Simulation summary

Compound; Case; Method; Remark; Adsorbate-induced VL shift vs. the surface before adsorption [eV]
hydroxylated m-HfO2(001) at a bridging OH coverage of 7.6 nm⁻²; intact adsorbed PH3, θ = 0.95 nm⁻²; r²SCAN on r²SCAN+rVV10 geometries; -; -0.45
hydroxylated monoclinic ZrO2(001), with 7.5 bridging OH per nm²; adsorbed product of the step O-H* + AlMe2(OiPr) → O-AlMe(OiPr)* + CH4, coverage 0.93 per nm²; r²SCAN on r²SCAN+rVV10 geometries; the product may have lower forms; -0.06
Si(100)-(2×1) with one OH and one H coadsorbed on each dimer in a non-alternating arrangement along the row; intact adsorbed benzotriazole, θ = 0.85 nm⁻²; r²SCAN on r²SCAN+rVV10 geometries; the surface is metastable, as it has a lower form; -0.34
hydroxylated wurtzite ZnO(10-10), with 3.0 terminal OH, 3.0 bridging OH and 3.0 H2O per nm²; adsorbed product of the step O-H* + AlCl3 → O-AlCl2* + HCl, coverage 0.75 per nm²; r²SCAN on r²SCAN+rVV10 geometries; the product may have lower forms; 0.68